Calculations on Pb4SeTe2S [Cmmm, orthorhombic] with hybrid DFT (HSE06) (remark: doubtful: it includes the strain energy of another functional's geometry) yield an enthalpy of mixing ΔH_mix from the Cmmm end members Pb4SeTe3 and Pb4SeS3 of 52.66 meV atom⁻¹.